Computed values

Q: What does PBEsol ΔSCF on r2SCAN+rVV10 geometries give for a Cl atom (bonded to Ti, and to 2 Hf of the surface) of intact adsorbed TiCl4 on bare, unpassivated (001) surface of the monoclinic polymorph of HfO2 (coverage 0.95 per nm²) (remark: not checked against measurements; the surface is metastable, as it has a lower form; at best metastable, as a reacted form is lower)?
A: The Cl 2p3/2 core-electron binding energy shift (ΔCEBE) relative to Cl bound to Ti in an isolated TiCl4 molecule is -1.12 eV.

Q: What does transition-state theory on rev-vdW-DF2//r2SCAN+rVV10 give for the etch step (*Ge)(*GeH)2GeH + HCl(g) → (*GeH)2GeHCl + *GeH (HCl breaking the Ge-Ge back bond) on hydrogen-terminated germanium (110) with one Ge-H bond per top-layer atom (1.36 nm² cell) (remark: r2SCAN+rVV10 missed its lab check on barriers)?
A: The log₁₀[r(1 Torr, 25 °C)/s⁻¹] for reaction from the gas phase (r per free site) is -24.0, the log₁₀[r(1 Torr, 250 °C)/s⁻¹] for reaction from the gas phase (r per free site) is -12.2, the log₁₀[r(1 Torr, 600 °C)/s⁻¹] for reaction from the gas phase (r per free site) is -5.9 and the log10 of the rate constant in s⁻¹ for reaction from the adsorbed state at 25 °C is -17.3.